Simulation summary

With HSE06, we obtain for a Si atom (bonded to 4 Si at 2.35 to 2.36 Å; 9.5 Å into the Si from the interface) in a stack of SiO2/Si(110) stack (structure 2) (remark: one small model of the interface) a ground-state intrinsic atomic orbital (IAO) charge on the silicon atom of 0.00 e.
With HSE06, we obtain for a Si atom (bonded to 2 O at 1.65 to 1.66 Å, 1 N at 1.78 Å and 1 Si at 2.43 Å; 1.5 Å from the defect's centre; 2.4 Å into the amorphous SiO2 from the interface at the Si face (0001) of 4H-SiC) at an O vacancy (charge 0; 2.0 Å into the amorphous SiO2 from the interface at the Si face (0001) of 4H-SiC) in a stack of nitrided SiO2 on the polar faces of 4H-SiC (remark: one small model of the interface) a ground-state intrinsic atomic orbital (IAO) charge on the silicon atom of 1.25 e.